Calculated properties

When the (010) surface of TiSn2 (Fddd) (4.8 Å film) is calculated with HSE06 hybrid DFT, the computed E$_{gap}$ is 0.00 eV.